Calculated properties

With ωB97M-V/SMD//B3LYP-D4, we obtain for the aqueous-phase reaction of H3PO4, aided by H3O⁺, with the silicon nitride model compound Si(NH2)3-NH2 to break the Si–N bond (associative route in 1 M pre-associated etchant with 3 extra explicit solvent waters) (remark: this method missed its lab check; ωB97M-V's Si-N barriers are far below those from measured etch rates) an effective activation Gibbs energy at 25 °C (maximum rise above the lowest preceding minimum, reactants included) of 58.8 kJ mol⁻¹ and a log10 k (Eyring, per bond, k in s⁻¹, 25 °C, 1 M preassociated etchant) of 2.5.

Calculations on the aqueous oxidation of the Si-Si bond of SiH(OSiH3)2-SiH3 (a cluster model of silicon's native oxide) by H2SO5 (3 additional explicit solvent waters, etchant standard state 1 mol/L, etchant pieces together from the start, non-lowest alternative, multistep oxidation) with LC-ωPBE-D3(BJ)/SMD//B3LYP-D4 (remark: this method missed its lab check) yield an effective activation Gibbs energy at 25 °C (maximum rise above the lowest preceding minimum, reactants included) of 119.3 kJ mol⁻¹.

Calculations on the wet-etch scission of the Si-Si bond of the boron-doped silicon model cluster Si(OH)3-SiH2BH3⁻ by HF2⁻ (1 M etchant, 3 more waters treated explicitly, associative channel, distinct from the lowest-lying path found) with ωB97M-V/C-PCM//B3LYP-D4 (remark: this method missed its lab check; continuum solvation is poor at so high a charge) yield an effective activation Gibbs energy at 25 °C (maximum rise above the lowest preceding minimum, reactants included) of 122.6 kJ mol⁻¹.

Calculations on aqueous Ge-Si scission with the HF/H3O⁺ pair as the etchant (GeH(OH)2-SiH3 cluster for SiGe) (associative route in 1 M pre-associated etchant with 3 extra explicit solvent waters) with ωB97M-V/C-PCM//B3LYP-D4 (remark: this method missed its lab check; ωB97M-V's barriers for Ge and SiGe are far above those from measured etch rates) yield a Gibbs free energy of activation ΔG‡ at 25 °C for the greatest climb from the reactants or any previously reached minimum (whether or not on the path) of 196.6 kJ mol⁻¹ and a log10 k (Eyring, per bond, k in s⁻¹, 25 °C, 1 M preassociated etchant) of -21.7.

Calculations on the aqueous cleavage of the Si-Si bond of Si(SiH3)(OH)2-SiH3 (a cluster model of silicon) by HF (2 further explicit waters, etchant at 1 mol/L, associative path) with r²SCAN-D4/SMD//B3LYP-D4 (remark: this method missed its lab check) yield an effective activation Gibbs energy at 25 °C (maximum rise above the lowest preceding minimum, reactants included) of 73.2 kJ mol⁻¹ and a log10(k_Eyring/s⁻¹) per bond at 25 °C with 1 mol/L etchant of 0.0.

With PBE0-D3(BJ)/SMD//B3LYP-D4, we obtain for the aqueous-phase hydrolysis of the Si-N linkage by water in the Si(NH2)3-N(CH3)SiH3 cluster representing SiCN (neat H₂O, associative path, 3 added explicit H₂O) (remark: this method missed its lab check; ωB97M-V's Si-N barriers are far below those from measured etch rates) an effective activation Gibbs energy at 25 °C (maximum rise above the lowest preceding minimum, reactants included) of 81.0 kJ mol⁻¹ and a per-bond log10 TST rate (rate in s⁻¹) in water alone at T = 25 °C of -1.4.

Calculations on the aqueous reaction SiF3-NHSiF3 + HF2⁻ (Si–N scission, SiN_x cluster model) (1 M etchant, 3 more waters treated explicitly, associative channel, distinct from the lowest-lying path found) with ωB97M-V/SMD//B3LYP-D4 (remark: this method missed its lab check; ωB97M-V's Si-N barriers are far below those from measured etch rates) yield an effective activation Gibbs energy at 25 °C (maximum rise above the lowest preceding minimum, reactants included) of 35.6 kJ mol⁻¹.

Calculations on the cleavage of the Si–O bond by aqueous F⁻ in the Si(OH)2F-OSi(OH)3 cluster model of SiO2 (no extra explicit waters, [etchant] = 1 mol/L, by an associative mechanism) with r²SCAN-D4/SMD//B3LYP-D4 (remark: this method missed its lab check; with so few waters the barrier may be far off) yield an effective activation Gibbs energy at 25 °C (maximum rise above the lowest preceding minimum, reactants included) of 64.5 kJ mol⁻¹ and a log10(k_Eyring/s⁻¹) per bond at 25 °C with 1 mol/L etchant of 1.5.

Calculations on the cleavage of the Zr–O bond by H3PO4 in water for the ZrF3-OZr(OH)3 cluster model of ZrO2 (with 3 more explicit water molecules and 1 mol dm⁻³ etchant, entering group attaches to the metal first, not the most favourable route found) with ωB97M-V/C-PCM//B3LYP-D4 (remark: this method missed its lab check; the metal has fewer neighbors than in many solids, so may react far more easily than its film; the metal may hold too few waters; ωB97M-V's barriers on metals are below measured ones; forms with a further bridge, which can be much lower, were left out) yield an effective activation Gibbs energy at 25 °C (maximum rise above the lowest preceding minimum, reactants included) of 67.2 kJ mol⁻¹.

Calculations on the aqueous oxidation of the Si-Si bond of SiH2-SiH2 in the ring SiH2(SiH2)3 (a cluster model of amorphous silicon) by HO2⁻ (1 M etchant, 3 extra explicit solvent waters, competing path to the lowest found, oxidation in multiple steps) with r²SCAN-D4/SMD//B3LYP-D4 (remark: this method missed its lab check) yield an effective activation Gibbs energy at 25 °C (maximum rise above the lowest preceding minimum, reactants included) of 31.5 kJ mol⁻¹.

With LC-ωPBE-D3(BJ)/SMD//B3LYP-D4, we obtain for the aqueous cleavage of the Ga-O bond of Ga(OH)2(H2O)-OZn(OH)(H2O)2 (a cluster model of an oxide of In, Ga, Zn or Sn, such as IGZO or ITO) by oxalic acid (3 further explicit waters, etchant at 1 mol/L, a path on which the metal first binds the new group) (remark: this method missed its lab check; the metal has fewer neighbors than in many solids, so may react far more easily than its film; the metal may hold too few waters; ωB97M-V's barriers on metals are below measured ones; forms with a further bridge, which can be much lower, were left out) an effective activation Gibbs energy at 25 °C (maximum rise above the lowest preceding minimum, reactants included) of 55.9 kJ mol⁻¹ and a log10(k_Eyring/s⁻¹) per bond at 25 °C with 1 mol/L etchant of 3.0.

Calculations on H3O⁺-mediated Si–O bond hydrolysis in Si(GeH3)3–OH (SiGe cluster model) in aqueous solution (1 M etchant, 3 more waters treated explicitly, associative channel) with ωB97M-V/C-PCM//B3LYP-D4 (remark: this method missed its lab check; probably too high, as the hydronium must stay beside the bond) yield an effective activation Gibbs energy at 25 °C (maximum rise above the lowest preceding minimum, reactants included) of 73.1 kJ mol⁻¹ and a log10(k_Eyring/s⁻¹) per bond at 25 °C with 1 mol/L etchant of 0.0.

Calculations on the splitting of SiF3-OSiH3 (SiO2 model cluster) at the Si–O bond by H2O2 (its O–O bond remaining unbroken) under aqueous conditions (1 M etchant, 3 more waters treated explicitly, associative channel) with ωB97M-V/C-PCM//B3LYP-D4 (remark: this method missed its lab check) yield an effective activation Gibbs energy at 25 °C (maximum rise above the lowest preceding minimum, reactants included) of 65.7 kJ mol⁻¹ and a log10(k_Eyring/s⁻¹) per bond at 25 °C with 1 mol/L etchant of 1.3.

Calculations on the aqueous cleavage of the B-O bond of B(OH)2-OPO(OH)2 (a cluster model of borophosphosilicate glass) by H3PO4 (3 further explicit waters, etchant at 1 mol/L, associative path) with ωB97M-V/C-PCM//B3LYP-D4 (remark: this method missed its lab check; a lower path may exist) yield an effective activation Gibbs energy at 25 °C (maximum rise above the lowest preceding minimum, reactants included) of 27.3 kJ mol⁻¹ and a log10(k_Eyring/s⁻¹) per bond at 25 °C with 1 mol/L etchant of 8.0.

With ωB97M-V/C-PCM//B3LYP-D4, we obtain for the aqueous cleavage of the Si-O bond of Si(OH)2-O in the ring Si(OH)2O(SiH2O)3 (a cluster model of SiO2) by HO2⁻ (keeping its O-O bond) (1 M etchant, 3 more waters treated explicitly, associative channel) (remark: this method missed its lab check) an effective activation Gibbs energy at 25 °C (maximum rise above the lowest preceding minimum, reactants included) of 56.8 kJ mol⁻¹ and a log10(k_Eyring/s⁻¹) per bond at 25 °C with 1 mol/L etchant of 2.8.

With PBE0-D3(BJ)/SMD//B3LYP-D4, we obtain for the aqueous cleavage of the Si-Ge bond of SiH2-Ge on an edge of a ten-atom cage cut from silicon and capped with H, as on a (100) face, with Si elsewhere (a cluster model of SiGe) by water (direct reaction in pure water with 3 more waters included explicitly, no intermediate adduct) (remark: this method missed its lab check; ωB97M-V's barriers for Ge and SiGe are far above those from measured etch rates) an effective activation Gibbs energy at 25 °C (maximum rise above the lowest preceding minimum, reactants included) of 94.4 kJ mol⁻¹ and a per-bond log10 TST rate (rate in s⁻¹) in water alone at T = 25 °C of -3.7.

With ωB97M-V/SMD//B3LYP-D4, we obtain for the aqueous cleavage of the Si-Si bond of SiH(OSiH3)(SiH3)-SiH3 (a cluster model of silicon's native oxide) by HF with H3O⁺ (3 more waters included explicitly, 1 mol dm⁻³ etchant with its components already associated, proceeds directly with no adduct) (remark: this method missed its lab check) an effective activation Gibbs energy at 25 °C (maximum rise above the lowest preceding minimum, reactants included) of 126.7 kJ mol⁻¹ and a log10 k (Eyring, per bond, k in s⁻¹, 25 °C, 1 M preassociated etchant) of -9.4.

Calculations on the aqueous cleavage of the Si-O bond of SiF3-OAl(OH)3⁻ (a cluster model of a silicate of Al) by water (helped by H3PO4) (1 M etchant, 3 more waters treated explicitly, associative channel, distinct from the lowest-lying path found) with ωB97M-V/C-PCM//B3LYP-D4 (remark: this method missed its lab check; the metal has fewer neighbors than in many solids, so may react far more easily than its film; the metal may hold too few waters; forms with a further bridge, which can be much lower, were left out) yield an effective activation Gibbs energy at 25 °C (maximum rise above the lowest preceding minimum, reactants included) of 58.5 kJ mol⁻¹.

Calculations on the aqueous Ge(OH)3-OGe(OH)3 + OH⁻ reaction (Ge–O cleavage, GeO2 cluster model) (1 M etchant, 2 more waters treated explicitly, associative channel) with r²SCAN-D4/SMD//B3LYP-D4 (remark: this method missed its lab check) yield an effective activation Gibbs energy at 25 °C (maximum rise above the lowest preceding minimum, reactants included) of 30.7 kJ mol⁻¹ and a log10(k_Eyring/s⁻¹) per bond at 25 °C with 1 mol/L etchant of 7.4.

Calculations on the aqueous cleavage of the Si-O bond of Si(CH=CH2)(CH3)2-OSiH3 (a cluster model of a silylated oxide or low-k film) by HF (1 M etchant, 3 more waters treated explicitly, associative channel) with ωB97M-V/SMD//B3LYP-D4 (remark: this method missed its lab check) yield an effective activation Gibbs energy at 25 °C (maximum rise above the lowest preceding minimum, reactants included) of 98.5 kJ mol⁻¹, a log10(k_Eyring/s⁻¹) per bond at 25 °C with 1 mol/L etchant of -4.5 and a log k2 (Eyring, per bond, k2 in M⁻¹ s⁻¹, 25 °C, infinite dilution) of -4.5.

With r²SCAN-D4/SMD//B3LYP-D4, we obtain for the cleavage of the Si–O bond by aqueous F⁻ in the SiF3-OSi(OH)3 cluster model of SiO2 (associative path, 1 extra explicit water, 1 M etchant) (remark: this method missed its lab check; with so few waters the barrier may be far off) an effective activation Gibbs energy at 25 °C (maximum rise above the lowest preceding minimum, reactants included) of 64.3 kJ mol⁻¹ and a log10(k_Eyring/s⁻¹) per bond at 25 °C with 1 mol/L etchant of 1.5.

With ωB97M-V/SMD//B3LYP-D4, we obtain for hydrolysis of the Si–N bond in the silicon nitride cluster model SiF3-NHSiH3 by water in aqueous solution (neat H₂O, associative path, 6 added explicit H₂O) (remark: this method missed its lab check; rough, as its top isn't a saddle; ωB97M-V's Si-N barriers are far below those from measured etch rates) an effective activation Gibbs energy at 25 °C (maximum rise above the lowest preceding minimum, reactants included) of 25.8 kJ mol⁻¹ and a per-bond log10 TST rate (rate in s⁻¹) in water alone at T = 25 °C of 8.3.

Calculations on the B(OH)2-OSi(OH)3 + OH⁻ reaction in water (B–O cleavage, borosilicate glass cluster model) (associative path, 1 extra explicit water, 1 M etchant) with ωB97M-V/SMD//B3LYP-D4 (remark: this method missed its lab check; with so few waters the barrier may be far off) yield an effective activation Gibbs energy at 25 °C (maximum rise above the lowest preceding minimum, reactants included) of 47.7 kJ mol⁻¹ and a log10(k_Eyring/s⁻¹) per bond at 25 °C with 1 mol/L etchant of 4.4.

Calculations on H3PO4-promoted aqueous Ge-Ge hydrolysis in germanium modeled as the GeH(GeH3)2-GeH3 cluster (cluster + 3 explicit waters, 1 mol dm⁻³ etchant, competing non-lowest path, dissociative) with PBE0-D3(BJ)/SMD//B3LYP-D4 (remark: this method missed its lab check; rough, as a constrained structure stands in for a saddle; ωB97M-V's barriers for Ge and SiGe are far above those from measured etch rates) yield an effective activation Gibbs energy at 25 °C (maximum rise above the lowest preceding minimum, reactants included) of 178.3 kJ mol⁻¹.